crystal & space group & functional & result \\
\hline
triclinic CCr$_6$N$_3$ & P1 & r2SCAN & closest Cr–N contact distance 1.94 Å; closest Cr–C contact distance 2.04 Å \\
Ta3W2Ru & P4/mmm & r2SCAN & N(E$_F$) 0.46 per eV per atom \\
hexagonal Cu$_2$Yb & P6$_3$/mmc & r2SCAN & average net Bader charge per Yb atom 1.21 e; average net Bader charge per Cu atom -0.61 e \\
trigonal BaLaPt$_2$Sb$_2$ & P$\bar{3}$m1 & r²SCAN+rVV10 & Ba 5d PDOS at E$_F$ (states/eV/Ba atom) 0.11; La 5d PDOS at E$_F$ (states/eV/La atom) 0.24; La 4f PDOS at E$_F$ (states/eV/La atom) 0.048; Pt 5d PDOS at E$_F$ (states/eV/Pt atom) 0.20; Sb 5s PDOS at E$_F$ (states/eV/Sb atom) 0.014; Sb 5p PDOS at E$_F$ (states/eV/Sb atom) 0.30 \\
tetragonal AgIn$_2$Y & I4/mmm & r2SCAN & mean atomic volume 23.0 Å^3/atom \\
tetragonal IrMg$_2$Si$_2$ & P4/mbm & r2SCAN & Ir 5d PDOS at E$_F$ (states/eV/Ir atom) 0.22; Si 3p PDOS at E$_F$ (states/eV/Si atom) 0.14 \\
cubic CaLa$_3$Ru & Pm$\bar{3}$m & r2SCAN & mean atomic volume 36.2 Å^3/atom \\
trigonal CuTe & P$\bar{3}$m1 & r²SCAN+rVV10 & reflectance at 450 nm 29 %; reflectance at 550 nm 44 %; reflectance at 633 nm 55 %; reflectance at 650 nm 58 % \\